Simulation summary

We ran DFT-PBEsol on SnO2 [P42/nmc] (on the lattice of ZrO2) and found that its lowest ω_opt(Γ) (< 0 if imaginary) is -84.39 cm^-1.
We ran PET-OMAD-S (machine-learned potential) on ordered LiCl0.8Br0.2 [I4/mmm, #139] and found that its lowest ω_opt(Γ) (< 0 if imaginary) is 62.95 cm^-1.
When ordered Ge0.75Si0.25 [P3m1, #156] (-0.5% uniaxial strain along [0001]) is calculated with GFN1-xTB (tight binding), the lowest ω_opt(Γ) (< 0 if imaginary) is 53.65 cm^-1.
We ran DFT-PBEsol on B11 TiAg (-0.75% uniaxial strain along [100]) and found that its lowest ω_opt(Γ) (< 0 if imaginary) is 96.39 cm^-1.
When Cs4Si3S3 [Fmm2, #42] is calculated with PET-OMAD-S (machine-learned potential), the lowest ω_opt(Γ) (< 0 if imaginary) is -110.1 cm^-1.
We ran DFT-PBE on ordered CsCl0.5Br0.5 [P4/mmm, #123] and found that its lowest ω_opt(Γ) (< 0 if imaginary) is 29.40 cm^-1, its ⟨ε_∞⟩ is 2.845, its directionally averaged long-wavelength refractive index is 1.687 and its optical anisotropy Δn (n_e − n_o) is -0.003.
When LiAl7 [P-6m2, #187] is calculated with MACE-MPA-0 (machine-learned potential), the lowest ω_opt(Γ) (< 0 if imaginary) is 34.73 cm^-1.
We ran PET-OMAD-S (machine-learned potential) on BaHfInSn2 [Cmmm, #65] and found that its lowest ω_opt(Γ) (< 0 if imaginary) is -25.66 cm^-1.